Simulation summary

When Mn2CaAs2 in P-3m1, trigonal is calculated with r2SCAN+rVV10, the electron effective mass is 1.02 mₑ.
We ran r2SCAN+rVV10 on antiperovskite Sr3SbN and found that its electron effective mass is 0.29 mₑ.